Simulation summary

In-Ga-Zn oxide (amorphous, 1:4:1 metal atomic ratio), Zn atom (bonded to 5 O at 1.99 to 2.17 Å), no defects, quench #7 | r²SCAN with semicore states (remark: such values missed their lab check; a learned potential made the glass; the sign means little, as η is near 1) | ⁶⁷Zn quadrupole coupling C_Q (eQV_zz/h): 9.0 MHz